Calculated properties

GaIn₂Zr (No. 139) by DFT-LDA → volume 19.6 Å3/atom
VZn₂ (No. 191) by WC (remark: not the ground state; doubtful) → theoretical E_gap 0.00 eV
GaInN₂Sc₄ (No. 187) by PET-OMat-S (machine-learned potential) → elastic constant C44 60.66 GPa, Poisson's ratio from the Hill-averaged bulk and shear moduli 0.219, aggregate compressional wave velocity VP 6.093 km s⁻¹, speed of sound (shear waves, polycrystal) 3.653 km s⁻¹, Debye temperature (elastic) 471.0 K
ClISb₂Se₂ (No. 12) by r2SCAN+D3(BJ) → formation energy from the elements -0.52 eV per atom
HNZn₂ (No. 166) by r2SCAN meta-GGA → volumetric mass density 5.953 g/cm^3, mean nearest-neighbor separation 2.124 Å, cell length a 3.108 Å, c-axis length 14.58 Å, average distance from the Zn site to its 6 nearest neighbors 2.172 Å
BrCl (No. 63), -1% isotropic strain within the (100) plane by rVV10 (remark: doubtful: it relaxed to a cell whose proportions differ from the given one's by over 8%; without LO-TO splitting) → highest-frequency Γ mode without LO–TO splitting 263 cm⁻¹
As₅B₂Ga₂In (No. 160), at p = 3 GPa by HISS+SOC → theoretical E_gap 0.50 eV
C₂CuGaZr₄ (No. 187), using the Ti₄CuGaC₂ cell parameters by DFT (PBEsol) → electronic DOS in a window of about ±0.2 eV centered on the Fermi energy 0.466 states/eV per atom
S₂Se₂SnTi (No. 164) by HSE06+D3(BJ) (remark: without LO-TO splitting) → highest-frequency Γ mode without LO–TO splitting 357 cm⁻¹
BaEu4La (P4/mmm) by DFT (PBEsol) → B0 16 GPa
Al6P5Sb (P3m1) by optB88-vdW → electron band mass 0.37 m₀
HgTa₈ (No. 139) by HSE12s → theoretical E_gap 0.00 eV
Cu₂GaLuS₄ (No. 82) by DD-RSH-CAM → theoretical minimum direct band gap 3.321 eV
BrCl₅GaGeNa (No. 1) by DFT (PBEsol) → Debye temperature (elastic) 177.5 K
Ta3W2Co (P4/mmm), on the lattice of Ta3W2Mo by DFT (PBEsol) (remark: without LO-TO splitting) → highest-frequency Γ mode without LO–TO splitting 193 cm⁻¹
Au₅F₈In (No. 82), using the Ag₅InF₈ cell parameters by HSE06 hybrid DFT → theoretical E_gap 0.00 eV